Simulation summary

According to r2SCAN on HSE06 geometries, Fe_i in α-aluminum(III) oxide [R-3c, #167] (charge +1, spin 3/2, about Ci symmetry, nucleus: Al with 6 O at 1.83 to 2.03 Å, 2.82 Å from the atom with the most spin, mean of 2 alike) has a ²⁷Al nuclear quadrupole coupling constant (NQCC) of 1.82 MHz and a spin density integrated over the atom's Voronoi cell of -0.001 electrons. At the PBEsol on HSE06 geometries level, Vac_N in wurtzite aluminium nitride (charge -2, spin 1/2, about Cs symmetry, nucleus: Al with 4 N at 1.86 to 1.90 Å, 5.24 Å from the atom with the most spin, mean of 2 alike) shows a ²⁷Al nuclear quadrupole coupling constant (NQCC) of -3.04 MHz and a spin density integrated over the atom's Voronoi cell of 0.011 electrons.